## Hf₃NH₄ (space group #166)
GGA-PBEsol results
calculated band gap: 0.00 eV

## AgMoOF₅ (space group #2)
HSE06 results
calculated least direct gap: 2.83 eV